{"compound": "O interstitial near the amorphous ZrO₂/amorphous Al₂O₃ interface", "system": "4.4 Å into the amorphous ZrO2 from interface 2, bonded to 2 O + 1 Zr at charge +2, bonded to 3 Zr at charge -2", "method": "TASK", "remark": "one site in one model; one charge is only metastable; the glass itself may hold the carrier; the same calculation in HSE06 missed its lab check", "(+2/+1) charge transition level above the a-ZrO₂ VBM [eV]": -0.40}